Calculated properties

Compound, Space group, Functional, Resistivity times mean free path along worst axis [×10⁻¹⁶ Ω m²], Spin polarisation of current [%]
MnFe8, I4/mmm, r²SCAN, 14.9, 51